r2SCAN meta-GGA predicts that Bi solute in hexagonal Os in P63/mmc (remark: this method missed its lab check on differences between solutes) has an equilibrium activation energy of diffusion by vacancies, from its most stable site of 5.53 eV.